Simulation summary

tetragonal PbAl2ZrO6 in #121
functional: DFT-LDA
cell volume per atom: 10.0 Å³ per atom

orthorhombic AgCd2AlS4 in #31, +1% biaxial strain in the (001) plane
functional: DFT (PBEsol)
distance from S to its farthest first-shell neighbor: 2.548 Å
out-of-plane strain normal to (001): -0.902 %

orthorhombic Ti2HfMoSi4 in #25, at 6 GPa
functional: DFT (PBE)
remark: doubtful
electronic density of states near the Fermi level (within about 0.2 eV): 0.594 states/eV per atom

monoclinic Pt2Ru2GeSi3 in #6, +1.5% biaxial strain in the (001) plane
functional: DFT (r2SCAN)
lattice constant a: 5.754 Å
b: 3.248 Å
unit cell dimension c: 6.311 Å
theoretical density: 10.55 g/cm^3
⟨d_NN⟩: 2.435 Å
shortest Si–neighbor distance in the first coordination shell: 2.421 Å